First-principles data

Crystal & Symmetry & Case & Method & Result \\
\hline
trigonal NiCu$_{2}$ & No. 164 & - & BLYP & ΔE$_{f}$ 0.01 eV/atom \\
hexagonal UCoAl$_{4}$ & No. 189 & [0001] axis strained uniaxially by +2% & DFT-PBEsol & magnetic moment 0.28 Bohr magnetons per atom \\
rhombohedral Zr$_{2}$Se$_{3}$ & No. 148 & - & PET-MAD-S 1.6 (machine-learned potential) & second-order elastic constant C$_{44}$ 51.24 GPa; polycrystalline Poisson's ratio ν (Hill average) 0.239; aggregate compressional wave velocity V$_{P}$ 4.536 km/s; polycrystalline transverse sound velocity 2.655 km/s; Debye temperature derived from elastic moduli 304.2 K \\
rhombohedral Mg$_{2}$In$_{3}$GaO$_{8}$ & No. 166 & - & DFT (r2SCAN) & volume per atom 12.2 Å³ per atom \\